DFT results

At the ωB97X-D3(BJ) level, gaseous SH(OiPr) (name: hydrido(isopropoxo)sulfur) shows a distance between the central S atom and a coordinating H atom of 1.350 Å, an interatomic distance d(S-O) of 1.643 Å and a H–S–O angle of 100 deg.